CoMoGe, thin (001)-oriented layer, thickness t ≈ 14 Å (ordered-cell indices), Zr substitution at the outermost Mo sites | r²SCAN | spin polarisation near the Fermi level 8.13 % | largest spin moment on one atom 1.252 μB
VTi2Zr2N5 (space group R3m, rhombohedral), S substituting for N (next to 3 V and 3 Zr), on 1 of 20 sublattice sites | PBEsol (remark: doubtful: the cells may be in different spin or electronic states, so their differences needn't come from the stated change) | spin polarisation near the Fermi level 1.29 % | net spin moment of the cell 0.415 μB | largest spin moment on one atom 0.508 μB
Zr2VPdN (space group P4/mmm), C substituting for N, 1 in 6 | r²SCAN+D3(BJ)-ATM | spin polarisation near the Fermi level -10.67 % | largest spin moment on one atom 1.087 μB
OsK2CsO4 (space group I-4m2, tetragonal), Ir substituting for Os, on 1 of 4 sublattice sites | PBEsol | spin polarisation near the Fermi level 48.86 %
Mn2V3O8 (space group C2/m), neutral Mn-on-V antisite (site 1 of 2), 26-atom cell | PBEsol | spin polarisation near the Fermi level 31.03 % | net spin moment of the cell 23.25 μB | largest spin moment on one atom 3.906 μB
Co3IrNb2 (space group P63/mmc, hexagonal), neutral Nb-site vacancy, simulation box of 36 atoms | r²SCAN+rVV10 | spin polarisation near the Fermi level -13.41 % | largest spin moment on one atom 1.627 μB
MgY2MnB (space group P4/mmm) | SCAN+rVV10 | spin polarisation near the Fermi level -16.88 % | largest spin moment on one atom 3.528 μB
CrIrAl2 (space group Fm-3m), (110) surface, 6.4 Å film | LDA (remark: doubtful) | spin polarisation near the Fermi level 13.89 %
CuPd7 (space group Fm-3m, cubic), Fe substituting for Cu, on 1 of 4 sublattice sites | HSE03 | spin polarisation near the Fermi level -66.49 % | largest spin moment on one atom 3.876 μB
SrCuO2, (100) film, about 9 Å thick, with Zn for the outermost Cu | PBEsol (remark: doubtful) | spin polarisation near the Fermi level 7.11 %
EuIn4 (space group C2/m), (110) surface, 8.8 Å film | PBEsol | spin polarisation near the Fermi level 38.99 % | largest spin moment on one atom 6.929 μB
CsCl-type FeSi, Ag substituting for Fe, doped with 12.5% silver | r²SCAN | spin polarisation near the Fermi level 62.34 % | net spin moment of the cell 3.304 μB | largest spin moment on one atom 0.804 μB
SnVS4 (space group Imma, orthorhombic), (110) face, 9.8 Å thick film | r²SCAN+rVV10 (remark: doubtful) | spin polarisation near the Fermi level 42.79 %
CoIn (space group P6/mmm), (10-10) surface, 10.4 Å film | r²SCAN+rVV10 (remark: doubtful) | spin polarisation near the Fermi level -26.09 %
PbHgEu (space group P63mc, hexagonal) | HSE06 | spin polarisation near the Fermi level 35.25 % | largest spin moment on one atom 6.991 μB
PtMn (space group P4/mmm), Ru substituting for Mn, 1 in 16 | PBEsol | spin polarisation near the Fermi level 0.45 % | net spin moment of the cell 2.292 μB | largest spin moment on one atom 3.536 μB